Within PET-OMAD-S (machine-learned potential), Mg2CaBN3 (space group P63/mmc) (remark: without LO-TO splitting) is found to have a top optical phonon of 1747 cm⁻¹.